Task: estimate the HSE result for V8Rh in I4/mmm (+1.2% uniaxial strain along [001]).
Answer: volume per atom 13.0 Å³/atom

Q: What does MACE-MPA-0 (machine-learned potential) give for the scandium indium aluminum nitride ScIn2AlN4 in R3m, #160?
A: The volume per atom is 11.5 Å³/atom.